DFT results

According to r2SCAN meta-GGA, Cu₂SnSeS₂ in Cmc2₁ has a mean atomic volume of 21.0 Å^3/atom.
At the HSE06 hybrid DFT level, Ba3Sr6Mg6Cu6As4P8 in C2/m shows a mean atomic volume of 23.2 Å^3/atom.
According to r2SCAN+U, Sr₂GeVO₆ in I4/mmm has a mean atomic volume of 11.3 Å^3/atom.
At the r2SCAN+rVV10 level, Ba₂SrAgAsTe₂ in P6₃/mmc shows a mean atomic volume of 34.2 Å^3/atom.